Computed values

According to ωB97X-D3(BJ), the reactant complex of the gas-phase abstraction MoH2(EtCp)2 + OH → MoH2(cyclo[C(CHCH3)CHCHCHCH])(EtCp) + H2O (doublet) has an entropy at 298 K and 1 bar relative to the separated reactants of -136.7 J/(mol K), a Mo-O distance (additional bond between the two reactants) of 2.01 Å, a Mo-O Mayer bond order (additional bond between the two reactants) of 0.92, a total Hirshfeld charge on the first reactant's atoms of 0.25 e and a net spin population on the first reactant's atoms of 1.00. According to ωB97X-D3(BJ), the reactant complex of the gas-phase protolysis MoHCp2I + HI → MoCp2I2 + H2 (multiplicity = 1) has an entropy at 298 K and 1 bar relative to the separated reactants of -137.9 J/(mol K) and a total Hirshfeld charge on the first reactant's atoms of 0.04 e. According to ωB97X-D3(BJ) (ωB97X-V for some structures), the reactant complex of the gas-phase oxidative addition Ru(cymene) + Si2H6 → Ru(cymene)(SiH3)2 (triplet; cymene: p-cymene) has an entropy at 298 K and 1 bar relative to the separated reactants of -139.7 J/(mol K). According to ωB97X-D3(BJ), an intermediate in the gas-phase reaction RuF5 + Si2Cl6 → Ru(SiCl3)F4 + SiCl3F (multiplicity 4, sole reacting bonds old Ru-F and new Si-F) has an entropy at 298 K and 1 bar relative to the separated reactants of -152.3 J/(mol K), a Ru-Cl distance (additional bond between the two reactants) of 2.49 Å, a Ru-Cl Mayer bond order (additional bond between the two reactants) of 0.48, a total Hirshfeld charge on the first reactant's atoms of -0.43 e and a net spin population on the first reactant's atoms of 2.05. According to ωB97X-D3(BJ), the product complex of the gas-phase protolysis Ti(N(CH3)2)3Cp + HCOOH → Ti(N(CH3)2)2(HCOO)Cp + HN(CH3)2 (multiplicity = 1) has an entropy at 298 K and 1 bar relative to the separated reactants of -154.9 J/(mol K) and a total Hirshfeld charge on the first reactant's atoms of 0.22 e. According to ωB97X-D3(BJ), the reactant complex of the gas-phase abstraction Ta(CH3)3Cl2 + NH2 → Ta(CH2)(CH3)2Cl2 + NH3 (doublet) has an entropy at 298 K and 1 bar relative to the separated reactants of -122.4 J/(mol K), a Ta-N distance (additional bond between the two reactants) of 1.98 Å, a Ta-N Mayer bond order (additional bond between the two reactants) of 1.27, a total Hirshfeld charge on the first reactant's atoms of 0.09 e and a net spin population on the first reactant's atoms of 1.00. At the ωB97X-D3(BJ) level, an intermediate of the gas-phase oxidative addition RuCl2(CO)2 + CH4 → RuH(CH3)Cl2(CO)2 (singlet, with both the old and the new bonds) shows an entropy at 298 K and 1 bar relative to the separated reactants of -124.0 J/(mol K) and a total Hirshfeld charge on the first reactant's atoms of -0.12 e. At the ωB97X-D3(BJ) level, the reactant complex of the gas-phase ligand exchange Rh(EtCp)(cod) + Al(CH3)3 → Rh(CH3)(cod) + Al(EtCp)(CH3)2 (singlet; cod: 1,5-cyclooctadiene) shows an entropy at 298 K and 1 bar relative to the separated reactants of -186.5 J/(mol K) and a total Hirshfeld charge on the first reactant's atoms of 0.24 e.